amorphous InGaZnO4 (cooled at 3 K/ps), O atom (bonded to 1 In, 2 Ga and 1 Zn; 2.86 Å from the defect) at an O vacancy holding one H (charge +1; as H on metal; the missing O was bonded to 3 In; nearest metals In at 2.1 Å, In at 2.1 Å, In at 2.2 Å, Zn at 2.9 Å and Ga at 3.4 Å); DFT-r2SCAN (remark: not checked against measurements; a learned potential made the glass; without the cell's charged background, about 0.2 eV higher per unit of positive charge; with the core hole its sign may differ); initial-state O 1s binding-energy shift (relative to its element's mean in the defect-free film) 0.38 eV; initial-state O 1s binding-energy shift (relative to the same atom without the defect) 0.30 eV